First-principles data

Sb3Se4 [R-3m] by optB86b-vdW => total magnetic moment per atom 0.00 μB/atom
In4Sb3As [I-42m, No. 121] by r2SCAN+rVV10 => total magnetic moment per atom 0.00 μB/atom
Ti3PbN [Cmcm, No. 63] by DFT (r2SCAN) => total magnetic moment per atom 0.00 μB/atom
Nb3GaN [Cmcm] by DFT (r2SCAN) => total magnetic moment per atom 0.00 μB/atom
CaTiGeO5 [C2/c] by hybrid DFT (HSE06) => total magnetic moment per atom 0.00 μB/atom
La2Ag5Cd5 [Pmmm] by DFT (r2SCAN) => total magnetic moment per atom 0.00 μB/atom
Li2Mg3Ti6O16 [P2_1, No. 4] by DFT (r2SCAN) => total magnetic moment per atom 0.00 μB/atom
Ca2LaSnN [P4/mmm, No. 123] by hybrid DFT (HSE06) => total magnetic moment per atom 0.00 μB/atom
La2Rh3Bi2 [Pmmn, No. 59] by r2SCAN+rVV10 => total magnetic moment per atom 0.00 μB/atom
Nb4GaC3 [P6_3/mmc, No. 194] by r2SCAN+rVV10 => total magnetic moment per atom 0.00 μB/atom
CdZn3Se4 [P-43m, No. 215] by hybrid DFT (HSE06) => total magnetic moment per atom 0.00 μB/atom
Zn2GeSiP4 [I-4, No. 82] by hybrid DFT (HSE06) => total magnetic moment per atom 0.00 μB/atom